Calculated properties

the cleavage of the Si–O bond in Si(OH)2F-OH by aqueous HF (3 additional explicit H₂O, etchant at 1 mol L⁻¹, associative reaction path) was studied in ωB97M-V/SMD//B3LYP-D4 (remark: this method missed its lab check), where its reactant complex (RC) electronic energy relative to infinitely separated reactants equals -37.6 kJ/mol, its ΔEel(separated reactants → TS1, Si–F formation + 2 H transfers) equals -18.7 kJ/mol, its electronic energy of the first intermediate (adduct) relative to the separated reactants equals -53.1 kJ/mol, its electronic energy of the second transition state (hydrogen transfer) with respect to the isolated reactants equals -38.5 kJ/mol, its ΔE_elec of INT2 (adduct) vs. separated reactants equals -52.3 kJ/mol and its electronic energy of the third saddle point (Si-O breaking) relative to the separated-reactant limit equals -46.1 kJ/mol. polar orthorhombic HfO2 with Si substituting for 6.25% of the cations (film orientation (001), biaxial strain +1%, one Hf30Si2O64 SQS, switching path: uniform, via tetragonal) was studied in r2SCAN+rVV10 (remark: not checked against measurements; the polar phase is strongly distorted; the tetragonal structure is distorted), where its ferroelectric switching barrier equals 26.4 meV per formula unit, its energy of the switched state relative to the initial state, with the dopant sites unchanged equals 14.5 meV per formula unit and its switched charge density along c divided by two (Ps) equals 35.7 μC cm⁻². Within r2SCAN+rVV10, calcium-doped ZrO2 in the polar Pca2_1 phase, Ca on 3.12% of cation sites with compensating V_O on 1.56% of O sites ((111) film, 0% biaxial strain, one Zr31CaO63 SQS) (remark: not checked against measurements) is found to have a lattice parameter a of 5.273 Å, a b lattice parameter of 5.067 Å and a c of 5.102 Å. The reaction CH3* + H* → CH4(g) (recombinative desorption) at two bonded surface atoms (Ga-CH3 and P-H) on otherwise clean In0.5Ga0.5P(110) (1.36 nm² cell) was studied in RPBE//r2SCAN+rVV10 (remark: r2SCAN+rVV10 missed its lab check on barriers; a higher saddle may lie on the way; one random arrangement of the alloy), where its activation energy barrier (Ea) equals 1.70 eV and its Ea,rev (from adsorbed products) equals 1.96 eV. CHNH2 adsorbed on Ni/Si-terminated NiSi(010) (axes b < a < c) was studied in rev-vdW-DF2, where its q_Bader(ads) equals -1.12 e, its ΔWF on adsorption, 1.16 nm² per adsorbate equals -0.64 eV and its highest harmonic wavenumber of the adsorbate equals 3388 cm⁻¹. The Fe_i defect in diamond cubic Si (Fd-3m, #227) (at the energy minimum of the migration path) was studied in DFT-HSE06 (remark: the same calculation in r2SCAN missed its lab check), where its V_rel (q = 0) equals 1.2 Å³. oxygen vacancy (V_O) close to the interface between amorphous Al2O3 and amorphous SiO2 (d = 5.2 Å from interface 1 into a-Al2O3, local coordination 4 × Al) was studied in DFT-HSE06 (remark: one site in one model), where its total spin magnetization in charge state -1 equals 1 μB, its smallest Al-Al interatomic distance across the vacant site (charge state -1) equals 2.83 Å and its largest local magnetic moment by Hirshfeld analysis, on Al, charge state -1 equals 0.17 μB. gaseous TaEtCl4⁻ (doublet, anion of: tetrachloro(ethyl)tantalum) was studied in ωB97X-D3(BJ), where its Ta(center)–C(ligand) distance equals 2.147 Å, its shortest central atom–ligand distance d(Ta–Cl) equals 2.347 Å, its longest center-to-ligand Ta–Cl distance equals 2.419 Å, its min ∠C-Ta-Cl equals 89 °, its θ_max(C–Ta–Cl) equals 119 ° and its θ_min(Cl–Ta–Cl) equals 90 °. initially bare wurtzite ZnO(10-10) after substitution of 3.0 O/nm² by S (cell area 1.34 nm²) was studied in r2SCAN+rVV10, where its average Bader charge on added S atoms coordinated to 3 Zn equals -0.90 e and its mean S-Zn bond distance for added S coordinated to 3 Zn equals 2.253 Å. Within r2SCAN+rVV10, one molybdenum atom on a suspended hexagonal BN single layer containing a double vacancy (remark: this method missed its lab check) is found to have a maximum binding energy over all sites, relative to the free atom (positive = bound) of 7.58 eV, a penetration transition-state energy vs. free atom of -6.34 eV, an energy of the Mo atom at its global minimum site, bulk Mo as reference of -1.59 eV, a ΔETS for passing through the sheet (ref. bulk Mo) of -0.34 eV, an energy relative to an adatom on the pristine sheet at its deepest site of -7.33 eV and an energy difference between the penetration transition state and an adatom on the pristine sheet, positive if the transition state is higher of -6.09 eV. CH2C(C)O(ads) → CHC(C)O(ads) + H(ads) on the Rh(211) surface was studied in rev-vdW-DF2 (remark: this method missed its lab check), where its energy barrier for the surface reaction from the adsorbed initial state equals 0.78 eV. Within DFT-r2SCAN, C on O's site next to Hf on Al's site in alpha-Al2O3 (R-3c) (charge -1, C1 symmetry, local vibrational mode: the highest of 2) (remark: its lab check passed, but had no case like this) is found to have a harmonic frequency of 1061 cm⁻¹ and a harmonic wavenumber ν̃ with the defect's carbon-12 atom replaced by carbon-13 of 1026 cm⁻¹. Within rev-vdW-DF2, CH3C* + O* -> CH2C* + OH* on Ru (10-15) is found to have a d(C–H) at the transition state for the bond being cleaved of 1.34 Å, a r(H···O) of the newly forming bond in the transition structure of 1.27 Å, a rigid-slab imaginary frequency at the first-order saddle point, given as a positive number of 1452 cm⁻¹, a q_Bader(ads) at the TS of -1.12 e and an E_ZPE(TS) − E_ZPE(IS) of -0.11 eV. A top Sn atom (originally bonded to 5 O and 1 F) carrying 2 HCOO (the surface has 2 F fewer) on fluorinated rutile SnO2(110) (9.3 F/nm²) (cell area 1.29 nm²) was studied in r2SCAN+rVV10 (remark: a state may be metastable; sensitive to the slab's thickness), where its Sn Bader charge equals 2.62 e, its total Bader charge of the ligands equals -1.26 e, its Sn atom outward displacement equals 0.13 Å, its shortest tin–surface bond length equals 2.06 Å and its number of bonds still linking the Sn atom to the surface equals 5. The Cu_Ti defect in anatase (TiO2) (charge -2, spin 1/2, about C2v symmetry, nucleus: O with 2 Ti at 1.83 to 1.84 Å and 1 Cu at 2.24 Å, 2.24 Å from the atom with the most spin) was studied in DFT-HSE06, where its isotropic part of the ¹⁷O hyperfine tensor equals -4.16 MHz, its uniaxial hyperfine constant b of the oxygen-17 nucleus (A∥ = a + 2b) equals -2.72 MHz, its ¹⁷O nuclear quadrupole coupling e²Qq/h equals 1.06 MHz, its asymmetry of the EFG tensor equals 0.59, its local spin population from Voronoi analysis equals 0.010 electrons and its s-orbital spin population in the atom's PAW sphere equals 0.001 electrons. The (V_Hf + W_Hf) complex in orthorhombic HfO2 (Pca2_1, #29) (at the energy minimum of the migration path) was studied in DFT-HSE06 (remark: a rival form or path lies close; not checked against measurements), where its relaxation volume in charge state -2 with the Fermi level at the valence band maximum equals 7.0 Å³ and its relaxation volume ΔV_rel of the -2 charge state, Fermi energy at the conduction band edge equals 4.2 Å³. Within ωB97M-V//ωB97X-D3(BJ), the gas-phase dissociation ZrPhCl3⁻ → ZrPhCl2 + Cl⁻ (remark: not checked against measurements) is found to have a fragmentation energy at 0 K of 2.97 eV. the reaction Al(CH3)2ClF* + RuF4* → Ru(CH3)F4* + Al(CH3)ClF* on Al-terminated RuAl(100) was studied in harmonic transition-state theory on r2SCAN+rVV10//rev-vdW-DF2 (remark: the same calculation in rev-vdW-DF2 missed its lab check on barriers; the barrier may be too low, as DFT didn't follow the whole path), where its 200 °C forward rate constant per site at unit coverages, log10(k/s⁻¹) equals 2.0, its 300 °C forward rate constant per site at unit coverages, log10(k/s⁻¹) equals 3.5, its 400 °C forward rate constant per site at unit coverages, log10(k/s⁻¹) equals 4.6 and its log₁₀(k_−1/s⁻¹), reverse step, per site with θ = 1 for each reacting adsorbate, T = 300 °C equals 6.0. Within RPBE, nitrogen interstitial impurity at the Σ75 asymmetric boundary in bcc molybdenum ((3 -4 0)/(2 -11 10), 52.2° misorientation) (MLIP stability rank 76/147 (rank 1 most stable), solute coverage 0.67 atoms/nm²) (remark: not checked against measurements) is found to have an energy change on moving the solute from its most stable site in bulk Mo to this site (negative if bound) of -0.89 eV. Within r2SCAN+rVV10, the reaction Si-N + H2O → Si-OH + H-N of one molecule with one Si-N bond in a-SiBCN containing 8 at.% H (Si28B24N54C8H10 cell) (for a single Si–N bond of 1.71 Å chosen as representative, the attacked Si having 3 N and 1 C nearest neighbours and the leaving N having 1 H and 2 Si, at 114° and 128° to the bond) (remark: the glass is a bond-switching model; this glass's gap and easiest reactions may be those of defects; the attacked bond doesn't fully break) is found to have a zero-point energy (ZPE) contribution to the transition state energy, referenced to the isolated molecule and the empty glass of 0.01 eV and a zero-point contribution to the energy of reaction (referenced to the isolated molecule and pristine glass) of 0.14 eV. Within DFT-r2SCAN, the D513 Ni2Al3(11-20) / 4 atomic planes of hcp Ru(0001) / D513 Ni2Al3(11-20) junction (bottom/middle/top, surface cell ratio 2:11:2, ε_max = 3%, in-plane rotation of close-packed rows between adjacent crystals 2° (lower interface), 2° (upper interface)) (remark: an idealized interface) is found to have an interlayer spacing (between the lower Ni2Al3 and the Ru) of 2.17 Å, a shortest distance from Al atoms in the lower Ni2Al3 to Ru atoms in the ruthenium layer of 2.52 Å and a shortest distance from Ni atoms in the lower Ni2Al3 to Ru atoms in the ruthenium layer of 2.49 Å. Within r2SCAN + harmonic transition-state theory, an O vacancy near the interface of amorphous Al2O3 on ZnO(11-20) (0.5 Å into the amorphous Al2O3 from interface 1, total charge +2, reaction: H in the O vacancy + H on a nearby anion → the vacancy + H2) (remark: one path at one site in one model; the products have a lower arrangement; only H's modes are counted; no tunnelling; not checked against measurements) is found to have a kH/kD for the reverse reaction at 125 °C of 2.2 and a kH/kD for the reverse reaction at 400 °C of 1.9. Within DFT-r2SCAN, the (V_O + F_O) complex in bixbyite Sc2O3 (energetically preferred configuration in each charge state) (remark: not checked against measurements) is found to have a lowest principal elastic dipole moment at charge +1 and EF = Ev (positive sign: defect expands the lattice) of 0.4 eV, a P2 (principal elastic dipole components ordered P1 ≤ P2 ≤ P3, positive = expansive), q = +1, EF = E_VBM of 1.1 eV and a P1 in the +1 charge state for EF = Ev (elastic dipole principal values ordered P1 ≥ P2 ≥ P3, positive for dilatation of the crystal) of 2.8 eV. the aqueous equilibrium [TaO(OH)3(H2O)2] + C7H5NO4 ⇌ [Ta(C7H3NO4)(OH)3(H2O)] + 2 H2O (ligand, in any protonation state: dipicolinate) was studied in r2SCAN-D4/SMD//B3LYP-D4 with no outer waters (remark: not checked against measurements, and ωB97M-V/SMD's mean absolute error on binding constants is 8.1 log units), where its log10 equilibrium constant (25 °C) equals 15.2. Within rev-vdW-DF2, an ordered monolayer of the sulfonic acid C6H6O3S (R-SO3H → RSO3* + H*, R = phenyl, H* on a surface anion) on bare monoclinic WO3(001) (3.69 molecules per nm², 2 per cell) (remark: this kind of calculation missed its lab check; such tilts were far too large; protons moved, so the layer isn't quite the equation's product) is found to have an average tail tilt angle from the surface normal of 28.5 °. Within optB88-vdW//rev-vdW-DF2, SiHCl2 adsorbed on Si-terminated tetragonal MoSi2(112) precovered with 4.0 N(CH3)2 per nm² (A = 1.24 nm²) (remark: the same calculation in rev-vdW-DF2 missed its lab check on clean surfaces) is found to have a formation energy relative to HCl(g), SiH4(g) and H2(g) of -1.99 eV. Within HSE06 on r2SCAN geometries, a Zn atom (neighbours O at 1.90, 2.13, 2.15 and 2.41 Å; nearest metal Ga at 2.72 Å; 1.62 Å from the defect) at an O vacancy (charge +1; the missing O was bonded to 1 Ga and 2 Zn; nearest metals Zn at 1.6 Å, Ga at 1.8 Å, Zn at 2.4 Å, Zn at 2.6 Å and Ga at 2.8 Å) in amorphous In-Ga-Zn oxide (In:Ga:Zn = 1:3:6) (remark: a learned potential made the glass; this form is never the stable one in HSE06) is found to have a s-orbital spin population in the atom's PAW sphere of 0.048 electrons, a np↑ − np↓ within the atomic PAW sphere of 0.040 electrons and a d contribution to the atomic spin moment inside the PAW sphere of 0.012 electrons. Within r2SCAN on r2SCAN+rVV10 geometries, an N atom (bonded to 2 C and Hf, and to Si of the surface; one of 2 alike) of intact adsorbed HfCp(NMe2)3 on dried amorphous SiO2 substrate with exposed, strained silicon sites and 1.4 × 10¹⁴ free OH groups per cm² (at a coverage of 0.69/nm²) (remark: one small patch, and a learned potential made the glass; the surface is metastable, as it has a lower form; partly dissociated, with a bond stretched by over 18%) is found to have a ground-state QTAIM charge of N of -1.45 e, a final-state Bader charge of N, including the core-hole charge of -1.28 e, a number of electrons gained by the adsorbate on core-hole formation from Bader analysis, which overestimates the charge transfer of 0.16 and a range of initial-state N 1s core-level shifts among like atoms (max − min) of 0.24 eV. polar Pca2₁ ZrO2 with cation-site fractions of 6.25% Sc and 6.25% Nb (mechanically free, single SQS configuration Zr28Sc2Nb2O64, uniform polarization flip, spacer layers turn polar and polar layers turn into spacers) was studied in DFT-r2SCAN (remark: not checked against measurements), where its energy of the switched state relative to the initial state, with the dopant sites unchanged equals 1.4 meV per formula unit and its switched charge density along c divided by two (Ps) equals 51.8 μC cm⁻². the Ca–Tc pair (neutral atoms, isolated) (lowest electronic state found, head-on collision, vs. center-of-mass energy) was studied in scalar-relativistic ωB97M-V (remark: not checked against measurements), where its distance of closest approach at 1000 eV equals 0.574 Å and its distance of closest approach at 3000 eV equals 0.393 Å. the gas-phase reaction [TaCl5]2 → 2 TaCl5 was studied in ωB97M(2)//PBE0-D3(BJ) (remark: not checked against measurements), where its enthalpy of dissociation at 298 K equals 74.7 kJ/mol. An O atom (bonded to 1 Ga and 3 Zn at 1.86 to 2.09 Å) in non-crystalline Ga-Zn oxide of metal composition Ga:Zn = 2:1 (quenched structure 1, no defects) was studied in HSE06 on r2SCAN geometries (remark: such values missed their lab check; a learned potential made the glass), where its C_Q(¹⁷O) equals 2.41 MHz.